Calculated properties

gas-phase protolysis TaH3Cp2 + HI → TaH2Cp2I + H2 by r²SCAN-D4//ωB97X-D3(BJ) (remark: the same calculation in ωB97M-V missed its lab check on activation energies) → activation enthalpy at 298 K (from separated reactants, singlet path) 44.7 kJ/mol
the gas-phase ligand exchange IrCl(CO)3 + SiH2I2 → IrI(CO)3 + SiH2ClI by r²SCAN-D4//ωB97X-D3(BJ) (remark: not checked against measurements) → activation enthalpy at 298 K (from separated reactants, singlet path) 43.9 kJ/mol
gas-phase ligand-exchange reaction HfF4 + SiH(CH3)3 → HfHF3 + SiF(CH3)3 by CCSD(T)//ωB97X-D3(BJ) (remark: not checked against measurements; its basis overbinds saddles with such heavy atoms, so the barrier is probably too low) → activation enthalpy at 298 K (from separated reactants, singlet path) 75.0 kJ/mol
the gas-phase addition MoO2(acac)2 + HI → MoO(acac)2(OH)I, acac: acetylacetonate by PBE0-D3(BJ)//ωB97X-D3(BJ) (remark: not checked against measurements) → activation enthalpy at 298 K (from separated reactants, singlet path) 43.3 kJ/mol
Al(CH2)(CH3)Cl + HBr abstraction channel of the gas-phase Br + Al(CH3)2Cl reaction by PW6B95-D3(BJ)//ωB97X-D3(BJ) (remark: the same calculation in ωB97M-V missed its lab check on activation energies; the saddle lies below the separated products) → activation enthalpy at 298 K (from separated reactants, doublet path) 29.4 kJ/mol
the gas-phase protolysis GeCl4 + HN(CH3)2 → GeCl3N(CH3)2 + HCl by PW6B95-D3(BJ)//ωB97X-D3(BJ) (remark: the same calculation in ωB97M-V missed its lab check on activation energies; the saddle lies below the separated products) → activation enthalpy at 298 K (from separated reactants, singlet path) 30.0 kJ/mol
reaction of MoO2Cl2 with PH3 to form MoO2(PH2)Cl and HCl in the gas phase by PW6B95-D3(BJ)//ωB97X-D3(BJ) (remark: the same calculation in ωB97M-V missed its lab check on activation energies) → activation enthalpy at 298 K (from separated reactants, singlet path) 116.3 kJ/mol
the gas-phase abstraction In(CH3)3 + O → In(CH2)(CH3)2 + OH by ωB97M-V//ωB97X-D3(BJ) (remark: this method missed its lab check on activation energies; the saddle lies below the separated products) → activation enthalpy at 298 K (from separated reactants, triplet path) -50.4 kJ/mol
gas-phase protolysis Rh(EtCp)(cod) + N2H4 → Rh(NH2NH)(cod) + EtCpH, EtCpH: 1-ethylcyclopentadiene, cod: 1,5-cyclooctadiene by r²SCAN-D4//ωB97X-D3(BJ) (remark: the same calculation in ωB97M-V missed its lab check on activation energies; the saddle lies below the separated products) → activation enthalpy at 298 K (from separated reactants, singlet path) 90.3 kJ/mol
reaction of Ta(CH3)2(OH)Cl2 with H2O to form Ta(CH3)(OH)2Cl2 and CH4 in the gas phase by ωB97M-V//ωB97X-D3(BJ) (remark: this method missed its lab check on activation energies) → activation enthalpy at 298 K (from separated reactants, singlet path) 28.1 kJ/mol
reaction of Hf(CH3O)3F with CH3OH to form Hf(CH3O)4 and HF in the gas phase by ωB97M-V//ωB97X-D3(BJ) (remark: this method missed its lab check on activation energies; the saddle lies below the separated products) → activation enthalpy at 298 K (from separated reactants, singlet path) 3.0 kJ/mol
gas-phase reaction Hf(MeCp)2(CH3)2 + Si(NH2)4 → Hf(MeCp)(CH3)2(NH2) + Si(NH2)3(cyclo[C(CH3)CHCHCHCH]), second reactant: a molecular model of an amino group; surface modeled: silicon nitride by PBE0-D3(BJ)//ωB97X-D3(BJ) (remark: not checked against measurements; another of the model's groups binds in the highest saddle, which may lie too low) → activation enthalpy at 298 K (from separated reactants, singlet path) 164.2 kJ/mol
the gas-phase protolysis Pt(acac)2 + H2O2 → Pt(acac)(OOH) + Hacac, Hacac: acetylacetone (enol), acac: acetylacetonate by PBE0-D3(BJ)//ωB97X-D3(BJ) (remark: the same calculation in ωB97M-V missed its lab check on activation energies; the saddle lies below the separated products; part of the path wasn't followed, so the barrier may be higher; a far lower saddle may exist) → activation enthalpy at 298 K (from separated reactants, singlet path) 32.6 kJ/mol
gas-phase ligand-exchange reaction AlH(CH3)2 + SiH(CH3)3 → AlH2(CH3) + Si(CH3)4 by PBE0-D3(BJ)//ωB97X-D3(BJ) (remark: not checked against measurements) → activation enthalpy at 298 K (from separated reactants, singlet path) 77.4 kJ/mol
gas-phase abstraction Cu(hfac)(vtms) + CH3 → Cu(Si(CH2)(CH3)2(CHCH2))(hfac) + CH4, hfac: hexafluoroacetylacetonate, vtms: vinyltrimethylsilane, SiC5H12 by PBE0-D3(BJ)//ωB97X-D3(BJ) (remark: the same calculation in ωB97M-V missed its lab check on activation energies) → activation enthalpy at 298 K (from separated reactants, doublet path) 29.5 kJ/mol
the gas-phase oxidative addition Rh(C2H4)2(acac) + H2S → RhH(C2H4)2(acac)(SH), acac: acetylacetonate by r²SCAN-D4//ωB97X-D3(BJ) (remark: the same calculation in ωB97M-V missed its lab check on activation energies) → activation enthalpy at 298 K (from separated reactants, singlet path) 38.3 kJ/mol
gas-phase insertion MoCp2Cl2 + SiF2 → Mo(SiClF2)Cp2Cl by r²SCAN-D4//ωB97X-D3(BJ) (remark: the same calculation in ωB97M-V missed its lab check on activation energies; spin-contaminated) → activation enthalpy at 298 K (from separated reactants, singlet path) 3.8 kJ/mol
reaction of SiF3CH3 with HF to form SiF4 and CH4 in the gas phase by PBE0-D3(BJ)//ωB97X-D3(BJ) (remark: the same calculation in ωB97M-V missed its lab check on activation energies) → activation enthalpy at 298 K (from separated reactants, singlet path) 136.7 kJ/mol
the gas-phase abstraction SiH(CH3)3 + Cl → SiH(CH2)(CH3)2 + HCl by PBE0-D3(BJ)//ωB97X-D3(BJ) (remark: the same calculation in ωB97M-V missed its lab check on activation energies; the saddle lies below the separated products) → activation enthalpy at 298 K (from separated reactants, doublet path) -33.9 kJ/mol
gas-phase reaction of WCl6 with CH3C(O)OH to form W(CH3C(O)O)Cl5 by proton transfer and HCl elimination by PBE0-D3(BJ)//ωB97X-D3(BJ) (remark: the same calculation in ωB97M-V missed its lab check on activation energies; part of the path wasn't followed, so the barrier may be higher) → activation enthalpy at 298 K (from separated reactants, singlet path) 78.4 kJ/mol
the gas-phase protolysis Al(CH3)3 + (CH3)2NNH2 → Al(CH3N(CH3)NH)(CH3)2 + CH4 by CCSD(T)//ωB97X-D3(BJ) (remark: the same calculation in ωB97M-V missed its lab check on activation energies) → activation enthalpy at 298 K (from separated reactants, singlet path) 11.5 kJ/mol
bimolecular gas-phase abstraction step CF3 + SiH(CH3)3 → CHF3 + SiH(CH2)(CH3)2 by CCSD(T)//ωB97X-D3(BJ) (remark: the same calculation in ωB97M-V missed its lab check on activation energies) → activation enthalpy at 298 K (from separated reactants, doublet path) 36.4 kJ/mol
gas-phase abstraction Ru(η4-C4H6)(η6-C6H5Et) + O → Ru(cyclo[C(CHCH3)CHCHCHCHCH])(CH2CHCHCH2) + OH, PhEt: ethylbenzene by PBE0-D3(BJ)//ωB97X-D3(BJ) (ωB97X-V for some structures) (remark: the same calculation in ωB97M-V missed its lab check on activation energies; the saddle lies below the separated products) → activation enthalpy at 298 K (from separated reactants, triplet path) -139.3 kJ/mol
the gas-phase ligand exchange RuCl4 + GeH4 → RuHCl3 + GeH3Cl by PW6B95-D3(BJ)//ωB97X-D3(BJ) (remark: not checked against measurements; a ground state's spin is unsure; spin-contaminated) → activation enthalpy at 298 K (from separated reactants, singlet path) 55.4 kJ/mol
gas-phase protolysis Mo(CH2CHCH2)Cp(CO)2 + H2O2 → Mo(OOH)Cp(CO)2 + CH3CHCH2 by ωB97M-V//ωB97X-D3(BJ) (remark: this method missed its lab check on activation energies; part of the path wasn't followed, so the barrier may be higher) → activation enthalpy at 298 K (from separated reactants, singlet path) 89.9 kJ/mol
bimolecular oxidative-addition reaction between RhCl(CO)2(g) and HBr(g) producing RhHBrCl(CO)2(g) by PBE0-D3(BJ)//ωB97X-D3(BJ) (remark: the same calculation in ωB97M-V missed its lab check on activation energies) → activation enthalpy at 298 K (from separated reactants, singlet path) -39.7 kJ/mol
bimolecular oxidative-addition reaction between IrH(PF3)3(g) and H2O(g) producing IrH2(OH)(PF3)3(g) by ωB97M-V//ωB97X-D3(BJ) (remark: this method missed its lab check on activation energies) → activation enthalpy at 298 K (from separated reactants, singlet path) 98.3 kJ/mol
gas-phase oxidative addition Cu(hfac) + CH3CH2I → Cu(C2H5)(hfac)I, hfac: hexafluoroacetylacetonate by PBE0-D3(BJ)//ωB97X-D3(BJ) (remark: the same calculation in ωB97M-V missed its lab check on activation energies; backside and radical paths weren't searched) → activation enthalpy at 298 K (from separated reactants, singlet path) -48.0 kJ/mol
gas-phase protolysis Ta(N(CH3)2)5 + CH3CH(CH3)OH → Ta(CH3CH(CH3)O)(N(CH3)2)4 + HN(CH3)2 by ωB97M-V//ωB97X-D3(BJ) (remark: this method missed its lab check on activation energies) → activation enthalpy at 298 K (from separated reactants, singlet path) -31.5 kJ/mol
reaction of TaCl2F3 with HCl to form TaCl3F2 and HF in the gas phase by r²SCAN-D4//ωB97X-D3(BJ) (remark: the same calculation in ωB97M-V missed its lab check on activation energies; the saddle lies below the separated products) → activation enthalpy at 298 K (from separated reactants, singlet path) 7.9 kJ/mol
reaction of Si(OCH3)4 with HCOOH to form Si(OCH3)3(OCHO) and CH3OH in the gas phase by r²SCAN-D4//ωB97X-D3(BJ) (remark: the same calculation in ωB97M-V missed its lab check on activation energies) → activation enthalpy at 298 K (from separated reactants, singlet path) 23.4 kJ/mol
the gas-phase oxidative addition Ir(acac)(cod) + CH3CH2I → Ir(C2H5)(acac)(cod)I, acac: acetylacetonate, cod: 1,5-cyclooctadiene by r²SCAN-D4//ωB97X-D3(BJ) (remark: the same calculation in ωB97M-V missed its lab check on activation energies; backside and radical paths weren't searched) → activation enthalpy at 298 K (from separated reactants, singlet path) 106.8 kJ/mol